Task: estimate the r2SCAN+rVV10 result for an unsupported 8-cation-layer Hf₀.₅Zr₀.₅O₂ (011) slab cleaved from the monoclinic P21/c phase (Hf and Zr in alternate planes, at -3% biaxial strain, bare) (remark: not checked against measurements).
Answer: bulk in-plane stress parallel to the 4.95 Å cell axis at the film's strain (negative if compressive) -9.73 GPa, normal stress in the film plane at 90° to the 4.95 Å cell edge for bulk material under identical strain (compression negative) -11.67 GPa, absolute in-plane shear stress of the equally strained bulk along the 4.95 Å lattice vector 1.64 GPa, in-plane surface stress τ in the direction of the 4.95 Å cell vector (positive in tension) 1.01 N/m, surface stress f⊥ (perpendicular to the 4.95 Å cell edge, positive for tension) 6.35 N/m and surface shear stress magnitude along the 4.95 Å cell vector 1.09 N/m